Simulation summary

Crystal & Symmetry & Theory & Result \\
\hline
GdAgOSe & P4bm & r2SCAN & per-atom electron population of the occupied O(2p) states 4.8; oxygen 2p band centre (filled states only, valence band top at zero) -3.24 eV; per-atom electron population of the occupied Se(4p) states 4.8; selenium 4p band centre (filled states only, valence band top at zero) -2.18 eV \\
YbMnO4 & I4_1/amd & r2SCAN+U & per-atom electron population of the occupied O(2p) states 4.8; centroid of the occupied O 2p PDOS (EF = 0) -3.41 eV \\
K2CeCl8 & C2/m & r2SCAN+rVV10 & per-atom electron population of the occupied K(3p) states 6.0; potassium 3p band centre (filled states only, valence band top at zero) -11.41 eV; per-atom electron population of the occupied Ce(5d) states 2.0; per-atom electron population of the occupied Ce(4f) states 1.0; cerium 4f band centre (filled states only, valence band top at zero) -0.96 eV; per-atom electron population of the occupied Cl(3p) states 5.3 \\
La2PdPt4Zn3 & P-4m2 & r2SCAN & per-atom electron population of the occupied Pt(5d) states 9.1; centroid of the occupied Pt 5d PDOS (EF = 0) -3.27 eV; per-atom electron population of the occupied Zn(3d) states 9.9; centroid of the occupied Zn 3d PDOS (EF = 0) -7.32 eV \\
Y2Sc3Pd2 & C2/m & r2SCAN & per-atom electron population of the occupied Y(4d) states 2.1; centroid of the occupied Y 4d PDOS (EF = 0) -1.35 eV; per-atom electron population of the occupied Sc(3d) states 1.7; centroid of the occupied Sc 3d PDOS (EF = 0) -1.46 eV; per-atom electron population of the occupied Pd(4d) states 9.3; centroid of the occupied Pd 4d PDOS (EF = 0) -3.74 eV \\
Sr2Ni & Pnma & r2SCAN+rVV10 & per-atom electron population of the occupied Ni(3d) states 9.1; centroid of the occupied Ni 3d PDOS (EF = 0) -1.65 eV \\
wurtzite InN & P6_3mc & r2SCAN & per-atom electron population of the occupied In(5s) states 0.8; indium 5s band centre (filled states only, valence band top at zero) -5.61 eV; per-atom electron population of the occupied In(5p) states 1.0; indium 5p band centre (filled states only, valence band top at zero) -3.33 eV; per-atom electron population of the occupied N(2p) states 4.2; nitrogen 2p band centre (filled states only, valence band top at zero) -2.29 eV \\
Hf4Mn3Cu & Pmmm & r2SCAN & per-atom electron population of the occupied Hf(5d) states 3.2; centroid of the occupied Hf 5d PDOS (EF = 0) -2.10 eV; per-atom electron population of the occupied Mn(3d) states 5.7; centroid of the occupied Mn 3d PDOS (EF = 0) -2.32 eV; per-atom electron population of the occupied Cu(3d) states 9.6; centroid of the occupied Cu 3d PDOS (EF = 0) -3.48 eV \\
ScMn4Ge6 & I-42m & r2SCAN & per-atom electron population of the occupied Sc(3d) states 1.8; centroid of the occupied Sc 3d PDOS (EF = 0) -1.95 eV; per-atom electron population of the occupied Mn(3d) states 5.9; centroid of the occupied Mn 3d PDOS (EF = 0) -2.21 eV; per-atom electron population of the occupied Ge(4s) states 1.5; centroid of the occupied Ge 4s PDOS (EF = 0) -8.70 eV \\
Na2PbCuF6 & P21/c & r2SCAN+U & per-atom electron population of the occupied F(2p) states 5.7; fluorine 2p band centre (filled states only, valence band top at zero) -3.03 eV \\
ordered Ba0.5Ca0.5Bi2O4 & R3m & r2SCAN & per-atom electron population of the occupied O(2p) states 5.1; oxygen 2p band centre (filled states only, valence band top at zero) -2.92 eV \\
BaNiCuGe & R3m & r2SCAN & per-atom electron population of the occupied Ba(5p) states 6.0; centroid of the occupied Ba 5p PDOS (EF = 0) -13.99 eV; per-atom electron population of the occupied Ni(3d) states 9.0; centroid of the occupied Ni 3d PDOS (EF = 0) -1.56 eV; per-atom electron population of the occupied Cu(3d) states 9.8; centroid of the occupied Cu 3d PDOS (EF = 0) -3.23 eV \\